a Si dangling bond (backed by three C) near the interface of nitrided SiO2 on the polar faces of 4H-SiC (0.7 Å into the 4H-SiC from interface 1, the Si face, (0001), of 4H-SiC against nitrided SiO2, total charge 0, reaction: Si-H → H in one of that atom's back bonds) was studied in HSE06 hybrid DFT (remark: one path at one site in one model; this method missed its lab check), where its forward reaction barrier equals 3.37 eV, its reverse reaction barrier equals 0.15 eV and its energy difference between final and initial states, E_f − Ei equals 3.22 eV. a germanium dangling bond with two Si back-bonds and one Ge back-bond near the SiO2/Si0.5Ge0.5(001) interface, Si0.5Ge0.5 relaxed (0.5 Å into the Si0.5Ge0.5 from interface 2, total charge +1, reaction: Ge-H + H in a bond of the channel → bare Ge + H2) was studied in HISS (remark: one path at one site in one model; the reactants have a lower arrangement; the same calculation in HSE06 missed its lab check), where its forward reaction barrier equals 1.62 eV and its energy difference between final and initial states, E_f − Ei equals 0.78 eV. a regular Si-N bond near the interface of nitrided SiO2 on Si(001) (1.5 Å into the amorphous SiO2 from interface 1, total charge 0, reaction: Si-N + HCl → Si-Cl + H-N) was studied in HISS (remark: one path at one site in one model; may include a change elsewhere in the stack; not checked against measurements), where its forward reaction barrier equals 3.02 eV, its reverse reaction barrier equals 2.62 eV and its energy difference between final and initial states, E_f − Ei equals 0.40 eV. the oxygen vacancy near the interface between a HfO2/SiO2 stack and Si0.75Ge0.25(001) strained to the silicon lattice (1.2 Å into the amorphous SiO2 from interface 1, the upper (001) face of Si0.75Ge0.25 against SiO2, total charge 0, reaction: Si-Si + HF → Si-F + H-Si) was studied in HISS (remark: one path at one site in one model; may include a change elsewhere in the stack; not checked against measurements), where its forward reaction barrier equals 0.95 eV, its reverse reaction barrier equals 3.83 eV and its energy difference between final and initial states, E_f − Ei equals -2.87 eV.